First-principles data

Y3Co4B4N3 (I4/mmm, #139); DFT-r2SCAN; ΔEf: -0.99 eV atom⁻¹